With rSCAN, we obtain for monoclinic ordered Ge0.75Si0.25O2 (P2/m) (+2.4% biaxial strain parallel to (010)) an effective mass of electrons of 0.29 m0.